1. IGZO (P2/m, No. 10), Zn-on-Ga antisite, Ga and Zn ordered in rows, charge +1, spin 1, about Cs symmetry, nucleus: Ga with 5 O at 1.85 to 2.15 Å, 1.93 Å from the atom with the most spin, mean of 2 alike: DD-PBE0 on HSE06 geometries atomic spin population (Voronoi partitioning) -0.010 electrons